- Cu(111) with adsorbed CH3N(CH)CH2: rev-vdW-DF2 shortest C–Cu bond length between adsorbate and surface 1.97 angstrom, length of the longest C-N bond within the adsorbed species 1.46 angstrom